LaY2Te4 in Cmcm was studied in r2SCAN+rVV10, where its lanthanum 5d density of states at the Fermi energy per eV per lanthanum atom equals 0.54, its lanthanum 4f density of states at the Fermi energy per eV per lanthanum atom equals 0.31, its yttrium 4d density of states at the Fermi energy per eV per yttrium atom equals 0.77, its tellurium 5s density of states at the Fermi energy per eV per tellurium atom equals 0.004 and its tellurium 5p density of states at the Fermi energy per eV per tellurium atom equals 0.052.
La3 Pd2 Si3 in Cmcm, no. 63 was studied in r²SCAN, where its lanthanum 5d density of states at the Fermi energy per eV per lanthanum atom equals 0.44, its lanthanum 4f density of states at the Fermi energy per eV per lanthanum atom equals 0.071, its palladium 4d density of states at the Fermi energy per eV per palladium atom equals 0.23 and its silicon 3p density of states at the Fermi energy per eV per silicon atom equals 0.53.
HfVB4 in P6/mmm was studied in r²SCAN, where its hafnium 5d density of states at the Fermi energy per eV per hafnium atom equals 0.29, its vanadium 3d density of states at the Fermi energy per eV per vanadium atom equals 1.15 and its boron 2p density of states at the Fermi energy per eV per boron atom equals 0.080.
Within r²SCAN, Bi1 Nb1 Pd1 in I4/mmm, no. 139 is found to have a niobium 4d density of states at the Fermi energy per eV per niobium atom of 1.23, a palladium 4d density of states at the Fermi energy per eV per palladium atom of 0.46, a bismuth 6s density of states at the Fermi energy per eV per bismuth atom of 0.037 and a bismuth 6p density of states at the Fermi energy per eV per bismuth atom of 0.41.
Au1 Ga3 Y1 in I4mm, no. 107 was studied in r²SCAN, where its yttrium 4d density of states at the Fermi energy per eV per yttrium atom equals 0.33, its gold 5d density of states at the Fermi energy per eV per gold atom equals 0.037, its gallium 4s density of states at the Fermi energy per eV per gallium atom equals 0.019 and its gallium 4p density of states at the Fermi energy per eV per gallium atom equals 0.13.
Nb5 O9 Sr2 in P4/mmm, no. 123 was studied in r²SCAN, where its strontium 4d density of states at the Fermi energy per eV per strontium atom equals 0.019, its niobium 4d density of states at the Fermi energy per eV per niobium atom equals 0.39 and its oxygen 2p density of states at the Fermi energy per eV per oxygen atom equals 0.029.
Within r²SCAN, VNi6Rh2 in C2/m is found to have a vanadium 3d density of states at the Fermi energy per eV per vanadium atom of 0.67, a nickel 3d density of states at the Fermi energy per eV per nickel atom of 0.81 and a rhodium 4d density of states at the Fermi energy per eV per rhodium atom of 0.56.
Cu3 Ga1 Pt4 in I4/mmm, no. 139 was studied in r²SCAN, where its platinum 5d density of states at the Fermi energy per eV per platinum atom equals 0.34, its copper 3d density of states at the Fermi energy per eV per copper atom equals 0.22, its gallium 4s density of states at the Fermi energy per eV per gallium atom equals 0.066 and its gallium 4p density of states at the Fermi energy per eV per gallium atom equals 0.24.
Within r²SCAN, As1 Ir1 Mg1 in Pnma, no. 62 is found to have an iridium 5d density of states at the Fermi energy per eV per iridium atom of 0.46, an arsenic 4s density of states at the Fermi energy per eV per arsenic atom of 0.072 and an arsenic 4p density of states at the Fermi energy per eV per arsenic atom of 0.28.
Within r²SCAN, MgZrFe4 in F-43m is found to have a zirconium 4d density of states at the Fermi energy per eV per zirconium atom of 0.89 and an iron 3d density of states at the Fermi energy per eV per iron atom of 1.13.
I1 S4 U1 in P-1, no. 2 was studied in r2SCAN+rVV10, where its uranium 6d density of states at the Fermi energy per eV per uranium atom equals 0.032, its uranium 5f density of states at the Fermi energy per eV per uranium atom equals 0.64, its sulfur 3p density of states at the Fermi energy per eV per sulfur atom equals 0.051 and its iodine 5p density of states at the Fermi energy per eV per iodine atom equals 0.24.
Within r²SCAN, Ni1 Rh6 Ru1 in P4/mmm, no. 123 is found to have a nickel 3d density of states at the Fermi energy per eV per nickel atom of 1.21, a ruthenium 4d density of states at the Fermi energy per eV per ruthenium atom of 0.98 and a rhodium 4d density of states at the Fermi energy per eV per rhodium atom of 0.95.
LaNi2B2C in I4/mmm was studied in r²SCAN, where its lanthanum 5d density of states at the Fermi energy per eV per lanthanum atom equals 0.39, its lanthanum 4f density of states at the Fermi energy per eV per lanthanum atom equals 0.060, its nickel 3d density of states at the Fermi energy per eV per nickel atom equals 0.55, its boron 2p density of states at the Fermi energy per eV per boron atom equals 0.18 and its carbon 2p density of states at the Fermi energy per eV per carbon atom equals 0.056.
Within r2SCAN+rVV10, Bi3 Sb1 Y4 in P2/c, no. 13 is found to have an yttrium 4d density of states at the Fermi energy per eV per yttrium atom of 0.14, a bismuth 6s density of states at the Fermi energy per eV per bismuth atom of 0.00, a bismuth 6p density of states at the Fermi energy per eV per bismuth atom of 0.083, an antimony 5s density of states at the Fermi energy per eV per antimony atom of 0.00 and an antimony 5p density of states at the Fermi energy per eV per antimony atom of 0.069.
Mn2 Ni1 Zn1 in P4mm, no. 99 was studied in r²SCAN, where its manganese 3d density of states at the Fermi energy per eV per manganese atom equals 0.34, its nickel 3d density of states at the Fermi energy per eV per nickel atom equals 0.68 and its zinc 3d density of states at the Fermi energy per eV per zinc atom equals 0.008.
Within r²SCAN, TaFe4Pd in F-43m is found to have a tantalum 5d density of states at the Fermi energy per eV per tantalum atom of 0.51, an iron 3d density of states at the Fermi energy per eV per iron atom of 0.24 and a palladium 4d density of states at the Fermi energy per eV per palladium atom of 0.11.
Within r²SCAN, Mn1 Ni2 Pd1 in P4/mmm, no. 123 is found to have a manganese 3d density of states at the Fermi energy per eV per manganese atom of 0.20, a nickel 3d density of states at the Fermi energy per eV per nickel atom of 0.55 and a palladium 4d density of states at the Fermi energy per eV per palladium atom of 0.19.
Au4 In3 Sb1 in Pmm2, no. 25 was studied in r²SCAN, where its gold 5d density of states at the Fermi energy per eV per gold atom equals 0.080, its indium 5s density of states at the Fermi energy per eV per indium atom equals 0.12, its indium 5p density of states at the Fermi energy per eV per indium atom equals 0.30, its antimony 5s density of states at the Fermi energy per eV per antimony atom equals 0.055 and its antimony 5p density of states at the Fermi energy per eV per antimony atom equals 0.56.
Pt2 Ti1 Zn2 in C2/m, no. 12 was studied in r²SCAN, where its titanium 3d density of states at the Fermi energy per eV per titanium atom equals 1.16, its platinum 5d density of states at the Fermi energy per eV per platinum atom equals 0.22 and its zinc 3d density of states at the Fermi energy per eV per zinc atom equals 0.011.
Ti5Sn3B in P63/mcm was studied in r²SCAN, where its titanium 3d density of states at the Fermi energy per eV per titanium atom equals 1.15, its tin 5s density of states at the Fermi energy per eV per tin atom equals 0.004, its tin 5p density of states at the Fermi energy per eV per tin atom equals 0.12 and its boron 2p density of states at the Fermi energy per eV per boron atom equals 0.16.
Cu1 In1 Sc1 in P-6m2, no. 187 was studied in r²SCAN, where its scandium 3d density of states at the Fermi energy per eV per scandium atom equals 1.18, its copper 3d density of states at the Fermi energy per eV per copper atom equals 0.12, its indium 5s density of states at the Fermi energy per eV per indium atom equals 0.023 and its indium 5p density of states at the Fermi energy per eV per indium atom equals 0.28.
Within r²SCAN, Co3 Sn7 in Im-3m, no. 229 is found to have a cobalt 3d density of states at the Fermi energy per eV per cobalt atom of 0.45, a tin 5s density of states at the Fermi energy per eV per tin atom of 0.056 and a tin 5p density of states at the Fermi energy per eV per tin atom of 0.18.
Within r²SCAN, Fe3RhIr6 in P21/m is found to have an iron 3d density of states at the Fermi energy per eV per iron atom of 0.49, a rhodium 4d density of states at the Fermi energy per eV per rhodium atom of 0.79 and an iridium 5d density of states at the Fermi energy per eV per iridium atom of 0.74.
Within r²SCAN, Al3 B2 Fe5 in P4/mbm, no. 127 is found to have an iron 3d density of states at the Fermi energy per eV per iron atom of 0.70, an aluminum 3p density of states at the Fermi energy per eV per aluminum atom of 0.16 and a boron 2p density of states at the Fermi energy per eV per boron atom of 0.062.
Within r²SCAN, Cu1 Mg1 Rh2 Y4 in P4/mmm, no. 123 is found to have an yttrium 4d density of states at the Fermi energy per eV per yttrium atom of 0.69, a rhodium 4d density of states at the Fermi energy per eV per rhodium atom of 0.34 and a copper 3d density of states at the Fermi energy per eV per copper atom of 0.091.
Within r²SCAN, Ag2 Ba6 Ir1 in P21/c, no. 14 is found to have a barium 5d density of states at the Fermi energy per eV per barium atom of 0.69, an iridium 5d density of states at the Fermi energy per eV per iridium atom of 0.13 and a silver 4d density of states at the Fermi energy per eV per silver atom of 0.017.
Within r²SCAN, Al7 Cu1 in Fm-3m, no. 225 is found to have a copper 3d density of states at the Fermi energy per eV per copper atom of 0.10 and an aluminum 3p density of states at the Fermi energy per eV per aluminum atom of 0.21.
Ag2 Bi1 Ga2 in P4/mbm, no. 127 was studied in r²SCAN, where its silver 4d density of states at the Fermi energy per eV per silver atom equals 0.059, its gallium 4s density of states at the Fermi energy per eV per gallium atom equals 0.13, its gallium 4p density of states at the Fermi energy per eV per gallium atom equals 0.34, its bismuth 6s density of states at the Fermi energy per eV per bismuth atom equals 0.055 and its bismuth 6p density of states at the Fermi energy per eV per bismuth atom equals 0.47.
Within r²SCAN, Mg2Zr2Pt3 in R3m is found to have a zirconium 4d density of states at the Fermi energy per eV per zirconium atom of 0.18 and a platinum 5d density of states at the Fermi energy per eV per platinum atom of 0.056.
Ca3 La3 Pd4 in Amm2, no. 38 was studied in r²SCAN, where its calcium 3d density of states at the Fermi energy per eV per calcium atom equals 0.48, its lanthanum 5d density of states at the Fermi energy per eV per lanthanum atom equals 1.10, its lanthanum 4f density of states at the Fermi energy per eV per lanthanum atom equals 0.11 and its palladium 4d density of states at the Fermi energy per eV per palladium atom equals 0.11.
LaRuB2 in Cmcm was studied in r²SCAN, where its lanthanum 5d density of states at the Fermi energy per eV per lanthanum atom equals 0.43, its lanthanum 4f density of states at the Fermi energy per eV per lanthanum atom equals 0.088, its ruthenium 4d density of states at the Fermi energy per eV per ruthenium atom equals 0.74 and its boron 2p density of states at the Fermi energy per eV per boron atom equals 0.13.
Within r2SCAN+U+rVV10, Cl8 Cs3 Fe2 in C2/m, no. 12 is found to have an iron 3d density of states at the Fermi energy per eV per iron atom of 3.96 and a chlorine 3p density of states at the Fermi energy per eV per chlorine atom of 0.22.